monoclinic Nb9Te17Se (Cm); SCAN+rVV10; density of electronic states g(E) within roughly 0.4 eV on either side of the Fermi level: 0.426 states/eV per atom
monoclinic Na2Li2RuO4 (C2/m), zinc replacing lithium, 1-in-6 replacement; r2SCANh (remark: not the ground state; doubtful); calculated largest gap near EF: 0.636 eV